Calculated properties

[DFT-HSE06] Ti3Ir in Fm-3m (remark: not the ground state): formation energy from the elements = -0.71 eV atom⁻¹
[DFT-r2SCAN] Ba4PtAg in C2/m: formation energy from the elements = -0.43 eV atom⁻¹
[DFT-r2SCAN] MoCo5Al2 in R-3m (remark: doubtful): formation energy from the elements = -0.23 eV atom⁻¹
[LAK] Co7 Pt1 in Fmm2 (remark: doubtful: it includes the strain energy of another functional's geometry): formation energy from the elements = -0.01 eV atom⁻¹
[vdW-DF-cx] CrInAl2 in I4/mmm (remark: doubtful: it includes the strain energy of another functional's geometry): formation energy from the elements = 0.10 eV atom⁻¹
[r²SCAN+D3(BJ)] Cl1 I3 Mo1 in P63mc: formation energy from the elements = -0.61 eV atom⁻¹
[DFT-PBEsol] C8 Si4 V1 Zr3 in P1: formation energy from the elements = -0.03 eV atom⁻¹
[RPA@r²SCAN] Br1 Cs1 F2 in R-3m: formation energy from the elements = -1.85 eV atom⁻¹
[DFT-PBEsol] Au3 Co3 Cu1 In3 in P3m1: formation energy from the elements = 0.09 eV atom⁻¹
[RPA@PBEsol] B2 Mg1 Mn2 in I4/mmm (remark: doubtful: it includes the strain energy of another functional's geometry): formation energy from the elements = -0.10 eV atom⁻¹
[DFT-PBEsol] Hf1 Ir4 Ti1 Zn2 in I-4m2: formation energy from the elements = -0.60 eV atom⁻¹
[GAM] Hf4Co2NiIr in Pmm2 (remark: doubtful: it includes the strain energy of another functional's geometry): formation energy from the elements = -0.28 eV atom⁻¹